Computed values

MnFeNi6 [Fm-3m] by MEAM (force field) (remark: without LO-TO splitting) → highest-frequency Γ mode without LO–TO splitting 312 1/cm
ZnTe [P6422], (0001) in-plane biaxial strain of +2.25%, no out-of-plane cell relaxation by HSE06@PBE → computed band gap 0.89 eV [experimental value: unstrained ZnTe (sphalerite, F-43m): band gap 2.25 eV (at Γ)]
ZrAsBr, free-standing 2D crystal by GGA-PBEsol (remark: doubtful) → ionization potential 5.19 eV
AgCoO2 [R-3m], sheared by +1.5% between the [0001] and [11-20] axes by GGA-PBEsol → computed band gap 0.24 eV
Cu2SbBr [R-3m] by PET-OMat-S (machine-learned potential) → enthalpy of formation -0.02 eV/atom
Cs2CuScCl6 [P-3m1] by GGA-PBEsol → volume 26.8 Å³/atom
NiPd [R-3m] by DFT-LDA (remark: doubtful) → electron spin polarization in an energy window around E_F -71.46 %
L10 NiFe, P4/mmm symmetry prior to optimization by GGA-PBE (remark: doubtful: it includes the strain energy of another functional's geometry) → enthalpy of formation -0.06 eV/atom
LaYSc2O6 [Pm], P = 1.5 GPa by GGA-PBE (remark: doubtful) → m_e* 1.15 mₑ
AgCu2Ge [Pm], -4.5% uniaxial strain along [010] by PET-OMAD-S (machine-learned potential) → strain-induced change in total energy 7.561 meV/atom, uniaxial stress (+ tensile, − compressive) -4.010 GPa
La2Se2HI [Pmm2], +2% biaxial strain in the (100) plane by HSE06@PBE → computed minimum direct band gap 1.335 eV
Sr3SO6 [Cmcm], at 2 GPa by rSCAN (remark: doubtful) → hole effective mass (harmonic mean over directions) 1.524 mₑ